We ran r²SCAN ΔSCF on r²SCAN+rVV10 geometries on an N atom (in H6NSi2; bonded to 2 Si, and to Si of the surface) of reacted trisilylamine (split into H6NSi2 (on Si) and SiH3 (on O)) on dried amorphous SiO2, with strained, exposed Si and 1.4 free OH per nm² (coverage 0.69 per nm²) (remark: its lab check passed, but had no case like this; one small patch, and a learned potential made the glass; the surface is metastable, as it has a lower form; other products may be lower) and found that its EB(N 1s) (adsorbate-free surface E_vac = 0, calibrated to one experimental line) is 403.58 eV.
When a surface Mo atom (bonded to 10 Mo, and to C of the adsorbate; level with the adsorbate-free surface's top heavy atom; one of 2 alike) beside the adsorbed product of the step InMe3 → InMe2* + Me* on bare Mo(110) slab (coverage 0.89 per nm²) is calculated with RPBE ΔSCF on r²SCAN+rVV10 geometries (remark: its lab check passed, but had no case like this; the product may have lower forms), the BE(Mo 3d5/2) relative to the Fermi edge with single-line experimental calibration is 227.72 eV and the binding energy offset of the molybdenum 3d5/2 photoemission peak from the substrate's own peak is -0.18 eV.